Simulation summary

With r2SCAN+D3(BJ), we obtain for Sn₂CuAg₂ [#69] a DOS near EF (about ±0.4 eV) of 0.333 states/eV per atom.
Calculations on a neutral Ti-on-Hf antisite (site 1 of 4) in Hf7TiC8 [C2/m] (32-atom cell) with PBEsol yield a DOS near EF (about ±0.4 eV) of 0.154 states/eV per atom.
With HISS, we obtain for CaCu2O3 [Pmmn] a DOS near EF (about ±0.4 eV) of 0.175 states/eV per atom.
Calculations on Ga replacing Co in CoRhMnGe [#216] (25% Ga doping) with HSE06 yield a DOS near EF (about ±0.4 eV) of 0.264 states/eV per atom, a spin polarization near the Fermi level of 31.59 %, a total spin moment ms of the cell of 21.62 μ_B and a max. atomic spin moment ms of 4.039 μ_B.